DFT results

monoclinic hafnium(IV) oxide (space group P21/c), (Ta(Hf) + Y(Hf)) complex, charge -1, spin 1/2, about C1 symmetry, nucleus: Hf with 7 O at 2.01 to 2.28 Å, 3.4 Å from the atom with the most spin by HSE06 (remark: hardly checked against measurements for such a metal; the isotropic part lacks core polarization) => principal ¹⁷⁷Hf hyperfine value (smallest in size) 3.64 MHz, principal ¹⁷⁷Hf hyperfine value (middle in size) 4.53 MHz, principal ¹⁷⁷Hf hyperfine value (largest in size) 5.82 MHz
hafnium zirconate (space group Pc), (Al(Hf) + F(O)) complex, polar orthorhombic phase, Hf and Zr in alternate (001) planes, charge -1, spin 1/2, on the O site with 2 Hf and 1 Zr at a mean 2.11 Å, about C1 symmetry, nucleus: Hf with 7 O at 2.06 to 2.33 Å, 3.26 Å from the atom with the most spin by HSE06 (remark: hardly checked against measurements for such a metal; the isotropic part lacks core polarization) => principal ¹⁷⁷Hf hyperfine value (smallest in size) -5.71 MHz, principal ¹⁷⁷Hf hyperfine value (middle in size) -10.9 MHz, principal ¹⁷⁷Hf hyperfine value (largest in size) -12.9 MHz